Computed values

We ran r²SCAN on an O atom (bonded to 2 In and 2 Zn; 2.69 Å from the defect) at an O vacancy holding two H (charge 0; as two H on metals; the missing O was bonded to 2 Ga and 1 Zn; nearest metals Zn at 1.8 Å, Ga at 2.0 Å, Ga at 2.2 Å, In at 3.6 Å and Zn at 3.7 Å) in amorphous phase of InGaZnO₄ (270 K/ps quench) (remark: not checked against measurements; a learned potential made the glass; includes a lasting rearrangement of the glass; with the core hole its sign may differ) and found that its O 1s XPS binding energy shift (initial-state approximation) referenced to the mean of all O sites in the defect-free film is 0.46 eV and its initial-state ΔBE(O 1s) vs. the same atom without the defect is 0.11 eV.
When the reaction [C6H14Si]H* + RuO4 → [C6H14Si]ORuO2(OH)* at a full inhibitor layer of butyl(dimethylamino)dimethylsilane (bound by SiMe2(nBu)(NMe2) + H* → SiC6H15* + C2H7N; 2.1 per nm²) on non-crystalline SiO₂ with 4.1 surface OH groups per square nanometer (1.45 nm² cell) is calculated with r2SCAN+rVV10 (remark: one patch of a glass that a learned potential made; the slab has a lower form), the q_Bader of the reacting C atom at the transition state is -0.07 e and the q_Bader of the reacting H atom at the transition state is 0.39 e.
We ran harmonic transition-state theory on optB88-vdW//rev-vdW-DF2 on the reaction Ru(C2H5)Cp(CO)2* → Ru(CH3CH)Cp(CO)2* + H* on Ru(0001) precovered with 10.1 H per nm² (1.59 nm² cell) (remark: the same calculation in rev-vdW-DF2 missed its lab check on clean surfaces' barriers; the search may have missed a lower arrangement of the layer; may be too fast, as any rise to the separated fragments isn't counted; further bonds break past the saddle) and found that its log10 k_fwd (s⁻¹) at 200 °C is 8.5, its log10 k_fwd (s⁻¹) at 300 °C is 9.2, its log10 k_fwd (s⁻¹) at 400 °C is 9.7 and its log10 of the reactive sticking probability at 300 °C, assuming no blocking by the layer is 0.0.
We ran rev-vdW-DF2//r2SCAN+rVV10 on the reaction O-H* + SiMe3Cl → O-SiMe3* + HCl (first ligand exchange) on hydroxylated monoclinic HfO2(-111), with 2.3 terminal OH and 2.3 bridging OH per nm² (1.31 nm² cell) (remark: r2SCAN+rVV10 missed its lab check on barriers; a lower path may exist; the saddle may be that of another motion) and found that its ΔE‡ (from an intermediate) is 1.01 eV, its E_TS − E(separated reactants) is 0.20 eV, its reverse barrier height with respect to an intermediate is 1.55 eV and its ΔE‡_overall, largest rise from any state to a subsequent one, desorption step included is 1.08 eV.